Calculated properties

2×1 reconstructed Si₀.₅Ge₀.₅(100) surface, each dimer atom bearing one H, with F substituted for H at a density of 1.6 per square nanometre, recoil ejection of SiF from the surface, kick along the outward normal to the group SiF as a whole, which has 1 Si-Si and 2 Si-Ge bonds to the surface and whose Si lies 1.55 Å below the highest atom, 1.22 nm² cell at 0 K by r2SCAN molecular dynamics (remark: not checked against measurements) => kinetic energy left in the outward centre-of-mass motion of SiF once free of the surface, estimated for a recoil of 7.872 eV 0.12 eV, kinetic energy left in the outward centre-of-mass motion of SiF once free of the surface, estimated for a recoil of 8.767 eV 1.41 eV